{"compound": "Ba2Au3Ga4Ge", "space_group": "P-4m2", "system": "neutral Ge-on-Au antisite (4-fold site), 30-atom cell", "method": "r2SCAN", "DOS within ~0.4 eV of EF [states/eV per atom]": 0.435}